| Compound | Space group | Functional | Result |
|---|---|---|---|
| SmRh3B | Pm-3m | r²SCAN | Rh site magnetic moment without 4f moments 0.21 Bohr magnetons |
| Dy3FeO6 | No. 36 | r2SCAN+U | Fe site magnetic moment without 4f moments 3.73 Bohr magnetons |
| TbNpPo4 | No. 44 | r2SCAN+rVV10 | Np site magnetic moment without 4f moments 3.76 Bohr magnetons |
| TbCo12B6 | No. 166 | r²SCAN | Tb site magnetic moment without 4f moments -0.09 Bohr magnetons; B site magnetic moment without 4f moments -0.06 Bohr magnetons |
| DyCo4B | No. 191 | r²SCAN | B site magnetic moment without 4f moments -0.08 Bohr magnetons |
| NdCoAsO | No. 129 | r²SCAN | Co site magnetic moment without 4f moments 0.64 Bohr magnetons |
| TbNi4Cd | F-43m | r²SCAN | Tb site magnetic moment without 4f moments -0.04 Bohr magnetons; Ni site magnetic moment without 4f moments 0.21 Bohr magnetons |
| Ho3ReB7 | No. 63 | r²SCAN | Re site magnetic moment without 4f moments 0.12 Bohr magnetons |
| K3SmU2S6 | C2/m | r2SCAN+rVV10 | Sm site magnetic moment without 4f moments 0.06 Bohr magnetons; U site magnetic moment without 4f moments 2.55 Bohr magnetons |
| Tm2V2O7 | Fd-3m | r2SCAN+U | V site magnetic moment without 4f moments 0.84 Bohr magnetons |
| PrFe2Si2 | No. 139 | r²SCAN | Fe site magnetic moment without 4f moments 2.68 Bohr magnetons; Si site magnetic moment without 4f moments -0.07 Bohr magnetons |
| K2Sm2PaSe6 | No. 12 | r2SCAN+rVV10 | Pa site magnetic moment without 4f moments 0.96 Bohr magnetons |
| Sm7VO4Se8 | No. 55 | r²SCAN | V site magnetic moment without 4f moments 1.48 Bohr magnetons |
| Tb6IrBr10 | P-1 | r2SCAN+rVV10 | Ir site magnetic moment without 4f moments -0.04 Bohr magnetons |
| Nd2US5 | No. 62 | r²SCAN | U site magnetic moment without 4f moments 1.86 Bohr magnetons |
| Ho2CuB4O10 | No. 14 | r²SCAN | Cu site magnetic moment without 4f moments 0.68 Bohr magnetons |